Simulation summary

When Cs4MgCdSe4 in I222, no. 23 is calculated with HSE06, on r2SCAN+rVV10's cells, the slope of the HSE06 band gap with pressure is 154 meV per GPa and the HSE06 gap's slope with the logarithm of the volume is -3.35 eV. When InPaF6 in R-3, no. 148 is calculated with HSE06, on r2SCAN's cells, the slope of the HSE06 band gap with pressure is -343 meV per GPa and the HSE06 gap's slope with the logarithm of the volume is 5.78 eV. When BaSr3SiI4 in C2/m, no. 12 is calculated with HSE06, on r2SCAN+rVV10's cells, the slope of the HSE06 band gap with pressure is -184 meV per GPa and the HSE06 gap's slope with the logarithm of the volume is 3.07 eV. We ran HSE06, on r2SCAN+rVV10's cells on Rb2NaLiTe2 in P4/nmm, no. 129 and found that its slope of the HSE06 band gap with pressure is 156 meV per GPa and its HSE06 gap's slope with the logarithm of the volume is -3.09 eV. When Ba2ScAlTe2Se3 in Cmc21 is calculated with HSE06, on r2SCAN+rVV10's cells, the slope of the HSE06 band gap with pressure is -57 meV per GPa and the HSE06 gap's slope with the logarithm of the volume is 1.79 eV. We ran HSE06, on r2SCAN's cells on perovskite SrHfS3 and found that its slope of the HSE06 band gap with pressure is -12 meV per GPa and its HSE06 gap's slope with the logarithm of the volume is 0.94 eV.